DFT results

1. Ga2Al2P3Sb (R3m), neutral Sb vacancy, 32-atom supercell, referenced to the pure elements: LDA (remark: doubtful) defect formation enthalpy ΔHf 1.92 eV
2. copper hafnium antimonide (CuHf2Sb3) (P-4m2), Co-for-Cu substitution, 1-in-4 replacement: PBE lattice parameter along the a axis 3.907 Å, unit cell dimension c 8.575 Å, average distance from the dopant site to its 8 nearest neighbors 2.798 Å, relative variation of the volume per atom -0.626 %
3. (001)-oriented ordered Ge0.4Si0.6 surface (C2/m), 16.0 Å film with H-terminated surfaces: HSE06@PBE calculated direct band gap 1.504 eV
4. HfPdSi (Pnma): PBE formation energy -0.94 eV atom⁻¹
5. titanium nickel silicide (TiNiSi2) (P4/mmm), Pd-for-Ni substitution, Pd doping level: 25%: SCAN near-Fermi-level density of states (DOS, window half-width ≈ 0.4 eV) 0.444 states/eV per atom
6. indium gallium aluminum phosphide (InGaAl2P4) (P3m1), neutral P vacancy (next to 3 Al and 1 Ga), supercell of 32 atoms: HSE06 (remark: doubtful) net spin magnetisation per cell 0.500 μ_B, largest on-site spin moment 0.040 μ_B
7. ordered Ga0.5Al0.5As (Pmn21): SevenNet-l3i5 (machine-learned potential) volume 23.8 Å³/atom
8. (100)-oriented rutile tungsten dioxide surface, 7.5 Å thick film: PBEsol near-Fermi-level density of states (DOS, window half-width ≈ 0.2 eV) 0.394 states/eV per atom
9. (0001)-oriented hcp manganese surface (P63/mmc), 12.0 Å thick film: LDA (remark: doubtful) surface energy σ 3.40 J/m²
10. AlGa3Se2S2, sheet: CHGNet 0.3.0 (machine-learned potential) mixing enthalpy ΔH_mix with respect to Al2SeS and Ga2SeS in the same 2D structure 8.587 meV/atom
11. titanium vanadium oxide (TiVO4) (Cmmm), (100) surface, 9.8 Å thick film: PET-OMat-S (machine-learned potential) surface energy σ 0.71 J/m²
12. Co (cobalt), (0001)-oriented film, with a thickness of about 10 Å: PBE near-Fermi-level density of states (DOS, window half-width ≈ 0.2 eV) 0.974 states/eV per atom, spin polarisation in the vicinity of the Fermi level -67.61 %, largest on-site spin moment 1.755 μ_B
13. Pt2Se2TeS (Pm): vdW-DF2 (remark: doubtful: it includes the strain energy of another functional's geometry) ΔH_mix relative to PtSeTe (P3m1) and PtSeS (P3m1) -0.422 meV/atom
14. Al5PAs3Sb (Imm2): PBE lattice parameter along the a axis 4.093 Å, cell parameter along the b axis 4.094 Å, unit cell dimension c 28.89 Å
15. PdNi intermetallic (R-3m), (11-20) surface, 8.1 Å thick film: PBEsol net spin moment 0.54 Bohr magnetons per atom
16. PtNiGeSi (Pmm2), (110) surface, 4.7 Å film: PBEsol mean nearest-neighbor separation 2.335 Å, geometric slab thickness excluding atomic radii 2.608 Å, minimum distance between any two atoms 2.254 Å
17. LaYTa2O8 (P2), Nb substituting for Ta (site 1 of 2), 1 in 4: r2SCAN (remark: doubtful: it includes the strain energy of another functional's geometry) energy of substitution 1.18 eV
18. PbCl2 (lead chloride) (Fm-3m), (110) surface, 4.9 Å thick film: HSE06 ionization energy 7.54 eV
19. PdNiGe (P4/nmm), neutral Pd vacancy, 24-atom cell: PBEsol average outward relaxation of the first-neighbor shell around the defect -0.016 Å, maximum atomic displacement in the host lattice 0.099 Å
20. (0001)-oriented ordered Si0.5Sn0.5 surface (P63/mmc), 13.8 Å film with H-terminated surfaces: TPSS ionization energy 4.62 eV
21. BVCGe (R3m), 2D form, 2-layer stack: PBE+D3(BJ) mean nearest-neighbor separation 1.955 Å, thickness excluding van der Waals radii 11.60 Å, average layer spacing d_avg 7.367 Å
22. NbTe4 (P4/mcc): PBE lattice parameter along the a axis 6.624 Å, unit cell dimension c 6.956 Å, density ρ 6.565 g/cc, mean nearest-neighbor separation 2.907 Å, minimum distance between any two atoms 2.907 Å [observed: a = 6.499, c = 6.837 Å (subcell of incommensurately modulated structure)]
23. InBP2 (R3m), neutral H interstitial defect, supercell of 28 atoms: r2SCAN near-Fermi-level density of states (DOS, window half-width ≈ 0.4 eV) 0.176 states/eV per atom
24. ferrite (iron), (110) surface, 4.0 Å thick film: PBE mean nearest-neighbor separation 2.424 Å, geometric slab thickness excluding atomic radii 1.967 Å, minimum distance between any two atoms 2.424 Å
25. zinc-blende AlAs (F-43m), neutral Al vacancy, 54-atom cell, As-rich: PBEsol (remark: doubtful: it includes the strain energy of another functional's geometry) defect formation enthalpy ΔHf 3.10 eV
26. HfSSe (P3m1), sheet, 2 layers: HSE06@PBE CBM depth below vacuum 4.73 eV
27. Ti6CN5 (C2/m), (100) surface, 4.5 Å film: PBE near-Fermi-level density of states (DOS, window half-width ≈ 0.2 eV) 0.409 states/eV per atom
28. SnSi3 (I-42d): vdW-DF-cx near-Fermi-level density of states (DOS, window half-width ≈ 0.4 eV) 0.422 states/eV per atom
29. SnGeBi2Sb2Te8 (C2/m): LDA (remark: doubtful: it includes the strain energy of another functional's geometry) formation energy -0.02 eV atom⁻¹
30. Ca2Si3C (R32), Cl substituting for C, 1 in 4: r2SCAN+D3(BJ) (remark: doubtful: it includes the strain energy of another functional's geometry) energy of substitution -1.69 eV
31. lanthanum zinc oxide (LaZnO2) (P4/mmm): PBE volume 14.2 Å³/atom
32. Ti3S5Se, neutral S vacancy (site 2 of 5) in a sheet, 27-atom supercell, referenced to the pure elements: RPBE (remark: doubtful: it includes the strain energy of another functional's geometry) defect formation enthalpy ΔHf 1.80 eV